{"compound": "Na2Te2AsPO10", "space_group": "P1", "method": "r2SCAN", "mean electron mass [electron masses]": 1.39}
{"compound": "Fe4AsP3Se4", "space_group": "P1", "method": "HSE06", "mean electron mass [electron masses]": 2.87}
{"compound": "CdCl2-type NiO2", "system": "free-standing 2D crystal, thickness of 2 layers", "method": "rVV10", "mean electron mass [electron masses]": 0.94}
{"compound": "ordered Cd0.25Zn0.75Se0.25S0.5Te0.25", "space_group": "Imm2", "method": "r2SCAN", "mean electron mass [electron masses]": 0.15}
{"compound": "ordered Hf0.75Ti0.25S0.75Se1.25", "space_group": "Pm", "method": "r2SCAN+D3(BJ)", "remark": "doubtful", "mean electron mass [electron masses]": 0.58}
{"compound": "ZnSiSbAs", "space_group": "I212121", "method": "PBEsol", "mean electron mass [electron masses]": 0.05}
{"compound": "BiI2Br", "space_group": "P1", "method": "r2SCAN+D3(BJ)", "mean electron mass [electron masses]": 0.66}
{"compound": "ordered Cs0.25Rb0.75BrF", "space_group": "Amm2", "method": "mBEEF", "mean electron mass [electron masses]": 1.55}
{"compound": "Cs2K2HgSb2", "space_group": "R-3m", "method": "HSE06", "mean electron mass [electron masses]": 0.28}
{"compound": "ordered Cd0.2Zn0.8S", "space_group": "Imm2", "method": "r2SCAN", "mean electron mass [electron masses]": 0.19}
{"compound": "ordered In0.2Ga0.8As0.8Sb0.2", "space_group": "Cm", "method": "r2SCAN", "mean electron mass [electron masses]": 0.03}
{"compound": "Ga2AlP2Sb", "space_group": "Imm2", "method": "MVS", "mean electron mass [electron masses]": 0.35}
{"compound": "Cs2ZnSbH", "space_group": "P21/m", "method": "AM05", "mean electron mass [electron masses]": 0.43}
{"compound": "LiVSe2", "space_group": "R3m", "method": "r2SCAN", "mean electron mass [electron masses]": 1.05}
{"compound": "ordered Bi2Sn0.5Si0.5O5", "space_group": "Cm", "method": "LAK", "remark": "doubtful", "mean electron mass [electron masses]": 0.63}
{"compound": "SrSn2Te3", "space_group": "P-3m1", "method": "revTPSS", "mean electron mass [electron masses]": 0.17}
{"compound": "GeO", "space_group": "Imm2", "system": "free-standing 2D crystal, thickness of 2 layers", "method": "r2SCAN+rVV10", "mean electron mass [electron masses]": 2.92}
{"compound": "Sc2Sb2Se3S3", "space_group": "Pm", "method": "rVV10", "mean electron mass [electron masses]": 0.74}
{"compound": "Ti2Pd2AlSb", "space_group": "I-42d", "method": "r2SCAN", "remark": "doubtful", "mean electron mass [electron masses]": 0.94}
{"compound": "ZnCdGaNO2", "space_group": "P21", "method": "r2SCAN", "mean electron mass [electron masses]": 0.14}
{"compound": "CsKPdH4", "space_group": "I-4m2", "method": "HSE06", "mean electron mass [electron masses]": 0.84}
{"compound": "ZnGa2PoTe3", "space_group": "Cm", "method": "r2SCAN", "remark": "doubtful", "mean electron mass [electron masses]": 0.10}
{"compound": "Cs3GaF6", "space_group": "R-3", "method": "HSE06", "mean electron mass [electron masses]": 0.44}
{"compound": "HfPtS3Se", "space_group": "Pm", "method": "GLLB-SC", "mean electron mass [electron masses]": 0.47}
{"compound": "Pb4SnSeTe4", "space_group": "R-3m", "method": "LDA", "remark": "doubtful", "mean electron mass [electron masses]": 0.12}
{"compound": "PbGeSn2Se3Te", "space_group": "Amm2", "method": "rVV10", "remark": "doubtful", "mean electron mass [electron masses]": 0.23}
{"compound": "CsCaMnCl6", "space_group": "C2", "method": "r2SCAN+rVV10", "remark": "doubtful", "mean electron mass [electron masses]": 7.04}
{"compound": "MnGa2O4", "space_group": "Fd-3m", "method": "BEEF-vdW", "remark": "not the ground state", "mean electron mass [electron masses]": 0.19}
{"compound": "ZrGeSeTe3", "space_group": "Cmc21", "system": "free-standing 2D crystal, 1-layer", "method": "r2SCAN+D3(BJ)-ATM", "mean electron mass [electron masses]": 0.51}
{"compound": "CaBiO2I", "space_group": "Cmcm", "method": "TM", "mean electron mass [electron masses]": 0.60}
{"compound": "TeSe2", "space_group": "C2", "system": "free-standing 2D crystal, thickness of 2 layers", "method": "HISS", "mean electron mass [electron masses]": 0.60}
{"compound": "AgC4N3", "space_group": "Ima2", "system": "free-standing 2D crystal, thickness of 2 layers", "method": "HLE16", "mean electron mass [electron masses]": 2.98}